{"formula": "Hf2CuZn6", "sg": "P-3m1", "case": "neutral Zn-on-Hf antisite, 27-atom cell, from the pure elements", "xc": "r2SCAN", "defect formation enthalpy ΔHf [eV]": 1.4}
{"formula": "BaMgCu2", "sg": "No. 166", "case": "Ga(Mg), 1 in 8", "xc": "PBEsol", "energy of substitution [eV]": -0.6}
{"formula": "NiPdCu4Si2", "sg": "Cmmm", "xc": "PET-OMat-S (machine-learned potential)", "average volume per atom [Å^3/atom]": 12}
{"formula": "PtPd3Ni4", "sg": "No. 139", "xc": "PBEsol", "density of states N(E) averaged over approximately EF ± 0.2 eV [states/eV per atom]": 1.570, "spin polarization near EF [%]": -68.61, "shear modulus (VRH average) [GPa]": 88.99, "VRH-averaged elastic modulus E [GPa]": 235.3, "elastic stiffness constant C11 [GPa]": 309.6, "elastic stiffness constant C12 [GPa]": 169.3}
{"formula": "(110)-oriented Y5NiAu4 surface", "sg": "No. 123", "case": "5.0 Å film", "xc": "PBEsol", "E_vac − EF [eV]": 3.2}
{"formula": "K2NaInBr4", "sg": "No. 10", "case": "neutral V(K) (site 2 of 2), 32-atom cell", "xc": "HSE06", "calculated largest eigenvalue gap in the neighborhood of the Fermi level [eV]": 3.374, "calculated HOMO-LUMO gap [eV]": 0.000, "net μ_spin per cell [μB]": 1, "largest on-site spin moment [μB]": 0.098}
{"formula": "Co2PdNi6", "sg": "No. 12", "xc": "r²SCAN+SOC", "magnetization M [μB/atom]": 0.9}
{"formula": "Ge2SnF8", "sg": "No. 12", "xc": "r²SCAN+rVV10", "formation energy per atom [eV/atom]": -2.4}
{"formula": "La2AsSe", "sg": "No. 141", "xc": "PET-OMAD-S (machine-learned potential)", "elastic stiffness constant C44 [GPa]": 5.48, "ν (Hill average)": 0.382, "speed of sound (longitudinal, polycrystalline) [km s⁻¹]": 3.997, "polycrystalline shear wave velocity [km s⁻¹]": 1.748, "Debye temperature from elastic constants [K]": 193.0}
{"formula": "YAu2Ga2", "sg": "No. 139", "case": "neutral Au(i), 25-atom cell", "xc": "r2SCAN", "largest atomic shift in the host crystal [Å]": 0.790}
{"formula": "Ti2Pt", "case": "(100) film, about 8 Å thick, with Ag for the outermost Pt", "xc": "MS0", "density of states N(E) averaged over approximately EF ± 0.2 eV [states/eV per atom]": 1.130}
{"formula": "(100)-oriented Au2Ag surface", "sg": "No. 62", "case": "5.8 Å film", "xc": "vdW-DF-C09", "calculated bandgap [eV]": 0.0}
{"formula": "(100)-oriented LaSnSe surface", "sg": "No. 139", "case": "4.2 Å film", "xc": "LDA", "E_vac − EF [eV]": 4.7}
{"formula": "BaPdZnSb2", "sg": "P4/nmm", "xc": "HSE03+SOC", "calculated bandgap [eV]": 0.0}
{"formula": "BaZnPb", "sg": "P63/mmc", "case": "Cu substituting for Zn, 1 in 8", "xc": "PET-OMat-S (machine-learned potential)", "energy of substitution [eV]": 0.5}
{"formula": "MgV2O5", "sg": "No. 63", "xc": "HSE06", "remark": "doubtful", "calculated largest eigenvalue gap in the neighborhood of the Fermi level [eV]": 3.495}
{"formula": "PdSe2", "sg": "No. 205", "case": "Zn(Pd), 1 in 8", "xc": "TASK", "density of states N(E) averaged over approximately EF ± 0.4 eV [states/eV per atom]": 0.509}
{"formula": "GaAl3P4", "sg": "Amm2", "case": "neutral Al vacancy (site 2 of 2), 32-atom cell", "xc": "EV93", "remark": "doubtful: the moment doesn't fit the electron count, so bands are partly filled on this k-mesh", "net μ_spin per cell [μB]": 1.666, "largest on-site spin moment [μB]": 0.287}
{"formula": "CdO", "sg": "No. 225", "case": "neutral V(Cd), 32-atom cell", "xc": "LDA", "density of states N(E) averaged over approximately EF ± 0.4 eV [states/eV per atom]": 0.509}
{"formula": "(11-20)-oriented MgYPt2Si2 surface", "sg": "No. 164", "case": "8.4 Å film", "xc": "v2-sregTM", "density of states N(E) averaged over approximately EF ± 0.2 eV [states/eV per atom]": 0.563}
{"formula": "(100)-oriented LaAu2Ag2 surface", "sg": "No. 139", "case": "6.0 Å film", "xc": "PBEsol", "calculated bandgap [eV]": 0.0}
{"formula": "Mn2B", "sg": "I4/mcm", "case": "V substituting for Mn, 1 in 16", "xc": "PBEsol", "energy of substitution [eV]": -0.3}
{"formula": "Ba3Sr", "sg": "No. 63", "case": "neutral V(Ba) (next to 8 Ba), 32-atom cell", "xc": "HSE06", "density of states N(E) averaged over approximately EF ± 0.4 eV [states/eV per atom]": 1.302}
{"formula": "Hf2Ni2Ga", "case": "film, in (101) orientation,, about 12 Å thick (on the ordered crystal's own axes)", "xc": "r2SCAN", "density of states N(E) averaged over approximately EF ± 0.2 eV [states/eV per atom]": 0.693}